DFT results

With HSE06 on r2SCAN geometries, we obtain for an O atom (bonded to 1 In and 3 Zn at 1.93 to 2.11 Å) in amorphous In-Zn oxide (In:Zn = 1:3) (defect-free, quenched sample 1) (remark: such values missed their lab check; a learned potential made the glass) a quadrupole coupling C_Q of ¹⁷O of 4.68 MHz.
Calculations on an O atom (bonded to 2 In and 1 Zn; to 2 In and 2 Zn without the defect; 3.84 Å from the defect) at an O vacancy (charge +2; the missing O was bonded to 3 In; nearest metals In at 1.9 Å, In at 2.1 Å, In at 2.6 Å, Zn at 2.9 Å and Zn at 3.3 Å) in amorphous indium zinc oxide with an atomic In:Zn ratio of 1:1 with HSE06 on r2SCAN geometries (remark: such values missed their lab check; a learned potential made the glass) yield a quadrupole coupling C_Q of ¹⁷O of 4.60 MHz.
With ωB97M-V//ωB97X-D3(BJ), we obtain for the gas-phase dissociation c-C4H2F4⁻ → C4H2F3 (SMILES F[C]1C=CC1(F)F) + F⁻ (parent molecule: 3,3,4,4-tetrafluorocyclobutene) (remark: not checked against measurements) a dissociation energy at 0 K of 1.62 eV.
Calculations on a pair of neutral Al and Y atoms in vacuum (head-on impact, CM-frame energies, lowest electronic state obtained) with scalar-relativistic ωB97M-V (remark: not checked against measurements) yield a distance of closest approach (at 1 eV) of 2.146 Å, a distance of closest approach (at 3 eV) of 1.926 Å, a distance of closest approach (at 10 eV) of 1.606 Å, a distance of closest approach (at 30 eV) of 1.326 Å, a distance of closest approach (at 100 eV) of 1.020 Å and a distance of closest approach (at 300 eV) of 0.735 Å.